DFT results

Within r²SCAN, WNb31Ge15B (No. 8) is found to have a volume per atom of 16.9 Å^3/atom. Bi8Ge6O25 (No. 1) was studied in HSEsol, where its calculated minimum direct band gap equals 4.63 eV, its calculated energy gap including spin-orbit interaction equals 4.20 eV, its density equals 7.11 g/cm^3 and its signed distance to the hull of all other phases (positive above) equals 42 meV atom⁻¹. Within the study of a defect (r²SCAN, against HSE06's band edges), N_{O} in Zr2O3Se (No. 4) is found to have an E_form (mid-gap Fermi level, growth conditions favoring the defect) of 0.74 eV. Within r²SCAN, InW17P2 (No. 123) (remark: with most of the surface rearranged) is found to have a weighted surface energy γ̄ (Wulff shape) of 0.47 J m⁻², a relative area of the most exposed facet family in the Wulff construction of 88 %, a flatness of the Wulff construction of 15.33, an elongation of the equilibrium crystal habit of 1 and an equilibrium crystal shape (ECS) sphericity Ψ of 0.35. Within r²SCAN+rVV10, AlCa3As3 (No. 62) is found to have a B0 of 52 GPa. Within HSE06+D3, CdMg3Te4 (No. 121) is found to have a ΔHf of -0.84 eV/atom. Within r²SCAN, Ta7Ti9N24(11-20) (No. 148) is found to have a surface formation energy of 1.41 J m⁻². Within r²SCAN+rVV10, Sc9Cu5Tl4S18 (No. 157) is found to have a net spin moment of 0.00 μ_B/atom.